Calculated properties

Cs4TlI4Cl (I4, #79) | HISS+SOC (remark: doubtful: it includes the strain energy of another functional's geometry) | ΔE_mix vs. I4 Cs4TlCl5 and I4 Cs4TlI5 1.271 meV per atom